First-principles data

When Ca7MgMn15BeP16 (space group #1) is calculated with DFT (r2SCAN), the maximum local moment m_max is 3.87 μB, the saturation magnetization is 0.08 T and the E(lowest non-FM order) − E(FM) is -407 meV per magnetic atom.
We ran DFT (r2SCAN) on the (0001) surface of minrecordite (CaZn(CO3)2) and found that its specific surface energy is 0.74 J/m2.
When KSe2 (space group #140) is calculated with r2SCAN+rVV10 (remark: the magnetic order is undecided), the magnetic moment is 0.08 μB per atom.
When NaTl4In5Se10 (100) (space group #140) is calculated with r2SCAN+rVV10, the ionization potential is 5.85 eV.
When KZnZrF7 (space group #63) is calculated with DFT (r2SCAN), the E_form is -3.45 eV/atom.
When tricalcium tellurate (Ca3TeO6) (space group #14) is calculated with DFT (r2SCAN), the self-trapping energy EST for electrons is 0.99 eV, the electron polaron level depth (E_CBM − ε_pol) is 2.53 eV and the electron self-trapping energy at a metal or metalloid site is 0.99 eV.
When MgZnAl2As2Te2 (space group #26) is calculated with DFT (r2SCAN), the volume is 26.6 Å³/atom.
We ran HSE06+D3 on ThIBr3 (space group #12) and found that its calculated VBM–CBM gap is 3.61 eV.
When Zn3Ga2N4 (space group #186) is calculated with DFT (r2SCAN), the theoretical density is 6.26 g/cc and the atomization energy per atom is 3.51 eV/atom.
We ran r2SCAN+rVV10 on La2InO2 (space group #139) and found that its compression modulus is 58 GPa.
When Pb3Hf5Si8O32 (space group #115) is calculated with r2SCAN+rVV10, the volume is 11.0 Å³/atom.
When the oxygen vacancy (V_O) in Y2Zr5O13 (space group #1) is calculated with r2SCAN, against HSE06's band edges, the oxygen-vacancy donor ionization energy (EC − ED) is 1.35 eV, the deepest defect level measured from the nearest band edge is 1.35 eV and the acceptor energy level EA measured from the top of the valence band is 4.81 eV.